First-principles data

rhombohedral Ag₂MgO₂ (No. 166) | r2SCAN | energy of formation -1.20 eV per atom
LiRh8CuIn10 (P4/m), (122) surface | r2SCAN+rVV10 | work function 4.59 eV
Fe3Ni (P4/mmm), (110) surface, slab: large | RPBE | adsorption energy of H by RPBE -0.49 eV | adsorption energy of N by RPBE -0.60 eV | adsorption energy of H less that of N by RPBE 0.10 eV
cubic germanium disulphide (No. 227) | HSE06 | theoretical least direct gap 1.36 eV
rhombohedral RhPd₄In₄Ga (No. 160) | HSE06+D3 | theoretical band gap 0.00 eV
triclinic Co₂ZnGa₄Ge(1 0 1) (No. 2), spin polarization neglected | r2SCAN+rVV10 | work function 4.39 eV
Mg17Ti7O32 (C2) | r2SCAN | energy of formation -3.03 eV per atom
triclinic Nd₂Ge₃O₉ (No. 2) | r2SCAN, without spin-orbit coupling, over all directions | mean electron mass 0.44 electron masses
orthorhombic KNb₂O₅ (No. 62) | r2SCAN | bulk modulus 66 GPa
triclinic Ga₁₇Sn₆SbO₄₀ (No. 1) | r2SCANh | net moment 0.00 μB per atom
monoclinic Cs₁₅AgPd₈I₁₆Cl₃₂ (No. 8) | HSEsol | theoretical band gap 1.96 eV
orthorhombic BiTi₈O₇ (No. 65) | r2SCAN | volume 12.4 Å³ per atom
hexagonal tantalum(III) nitride (No. 187) | r2SCAN | density 14.74 g/cm³ | energy above competing phases 28 meV/atom | cohesive energy 7.70 eV/atom | states at Fermi level 0.03 per eV per atom [expt.: TaN (hexagonal): density 14.36 g/cm³ (X-ray density); TaN (hexagonal, P-62m): cohesive energy 7.8 eV per atom (atomization enthalpy at 298 K, thermochemical cycle)]
orthorhombic ThNi₃(0 0 1) (No. 71) | r2SCAN+rVV10 | work function 2.42 eV
cubic Rb₂LiLaH₆ (No. 225) | an estimate of Ce³⁺'s light (r2SCAN+U ΔSCF and a learned potential's force constants, scaled to measurement) | estimated energy of Ce³⁺'s 5d-4f emission 1.87 eV
monoclinic ScHf₇TiN₁₁ (No. 8) | r2SCAN | energy of formation -1.89 eV per atom
orthorhombic lead monosulfide (No. 62) | r2SCAN+rVV10 | density 7.58 g/cm³ | energy above competing phases 14 meV/atom | cohesive energy 3.75 eV/atom [expt.: PbS (Fm-3m): cohesive energy 2.97 eV per atom; PbS (rock salt, Fm-3m): density 7.6 g/cm³ (300 K)]
triclinic BiMn₃(IO₃)(SeO₃)₇ (No. 1) | HSE06 (remark: the magnetic order is undecided) | largest atomic moment 2.61 μB | magnetisation 0.06 T
monoclinic Co₅MnAu₆O₁₂ (No. 12) | r2SCAN+U | bulk modulus 193 GPa
trigonal Li₃Ti₄Cl₁₁ (No. 143) | rev-vdW-DF2 | density 2.71 g/cm³ | energy above competing phases 59 meV/atom
Co5Ga4Ge (P212121) | r2SCAN | net moment 0.42 μB per atom
orthorhombic MoOsIr₂ (No. 63) | r2SCAN | net moment 0.00 μB per atom
orthorhombic ordered Hf₀.₂₅Ti₀.₇₅O₂ (No. 21) | r2SCAN | bulk modulus 197 GPa
tetragonal Y₅GaS₄(1 0 0) (No. 87) | r2SCAN | surface energy 0.96 J/m²